Calculated properties

formula; system; method; remark; reverse activation energy from the adsorbed products [eV]
hydroxylated (0001) surface of α-quartz SiO2 with 9.7 geminal silanol groups nm⁻²; etch step (*O)2SiF(OH) + HF(g) + H2O(g) → (*O)SiF2(OH) + *OH + H2O(g) (HF breaking the Si-O back bond, with H2O as the proton's relay), 1.44 nm² slab cell; r2SCAN+rVV10; "this method missed its lab check on barriers; a higher saddle may lie on the way; the saddle covers only a later part of the step; the saddle covers only part of the step"; 0.65